{"compound": "MoNi₃", "space_group": "R3̄m", "method": "r2SCAN", "remark": "without LO-TO splitting", "maximum zone-center phonon frequency (no LO-TO splitting) [cm^-1]": 276}
{"compound": "KRb3Sr4Bi4", "space_group": "I4mm", "system": "+3.6% biaxial strain in the (001) plane", "method": "r2SCAN", "volume per atom [Å^3/atom]": 49.4}
{"compound": "Mg₅CdIr₄Ag₂", "space_group": "I4/mmm", "method": "revTPSS", "density of states within about 0.4 eV of the Fermi energy [states/eV per atom]": 0.370}
{"compound": "Rb₃OI", "space_group": "Pm3̄m", "method": "HISS+SOC", "volume per atom [Å^3/atom]": 34.3}
{"compound": "Rb3K3TeS2Se3", "space_group": "R3", "system": "-0.75% uniaxial strain along [1-100]", "method": "AM05", "calculated energy band gap [eV]": 0.86}
{"compound": "BaPtWO6", "space_group": "P312", "method": "HSE06", "volume per atom [Å^3/atom]": 15.3}
{"compound": "LaLu3Co4Si4", "space_group": "I4mm", "method": "rev-vdW-DF2", "density of states within about 0.4 eV of the Fermi energy [states/eV per atom]": 0.691}
{"compound": "NiAu", "space_group": "P4/nmm", "method": "PBEsol+DMFT", "calculated energy band gap [eV]": 0.00}